Simulation summary

According to DFT-HSE06, Mn on Ga's site in zinc-blende GaP [F-43m] (charge 0, spin 2, about C3v symmetry, nucleus: Ga with 4 P at 2.36 to 2.37 Å, 3.86 Å from the atom with the most spin, mean of 3 alike) (remark: the isotropic part lacks core polarization) has a Fermi contact term for ⁶⁹Ga of 21.0 MHz and an axial hyperfine coupling constant b of ⁶⁹Ga (with A∥ = a + 2b) of 0.70 MHz. According to r2SCAN on HSE06 geometries, a N vacancy defect paired with a Cd atom occupying a Ga lattice site (VN–CdGa) in wurtzite gallium nitride [P63mc, No. 186] (charge +1, spin 1/2, about Cs symmetry, nucleus: Ga with 4 N at 1.93 to 1.98 Å, 5.45 Å from the atom with the most spin, mean of 2 alike) (remark: this charge is never the stable one; rough, as it's sensitive to the k-mesh; the isotropic part lacks core polarization; in a test radical the isotropic part was over 25% off the all-electron value) has a Fermi contact term for ⁶⁹Ga of 19.6 MHz and an axial hyperfine coupling constant b of ⁶⁹Ga (with A∥ = a + 2b) of 1.89 MHz. According to DFT-HSE06, interstitial W in zinc-blende GaAs [F-43m] (charge +1, spin 1/2, about C3v symmetry, nucleus: Ga with 4 As at 2.37 to 2.48 Å and 1 W at 2.74 Å, 2.74 Å from the atom with the most spin) (remark: the isotropic part lacks core polarization) has a Fermi contact term for ⁶⁹Ga of -121 MHz and an axial hyperfine coupling constant b of ⁶⁹Ga (with A∥ = a + 2b) of 2.34 MHz. At the r2SCAN on HSE06 geometries level, a S atom occupying an O lattice site paired with a Li atom occupying a Ga lattice site (SO–LiGa) in β-gallium oxide (charge +1, spin 1/2, on the Ga site with 4 O at a mean 1.84 Å and the O site with 3 Ga at a mean 1.91 Å, about C1 symmetry, nucleus: Ga with 4 O at 1.81 to 1.94 Å, 2.94 Å from the atom with the most spin) (remark: this charge is never the stable one; the isotropic part lacks core polarization; in a test radical the isotropic part was over 25% off the all-electron value) shows a Fermi contact term for ⁶⁹Ga of 22.1 MHz and an axial hyperfine coupling constant b of ⁶⁹Ga (with A∥ = a + 2b) of 2.88 MHz.